Calculated properties

Crystal	System	Method	Shortest Al-N distance from the solute [Å]	Shortest Al-Ta distance from the solute [Å]	Bader charge of the Al solute [e]	Voronoi volume of the Al solute [Å³]
Al substituting for Ta at the (10-12) twin boundary in WC-type TaN	most stable site, one solute atom per 0.69 nm²	r2SCAN	2.03	2.76	2.11	12.4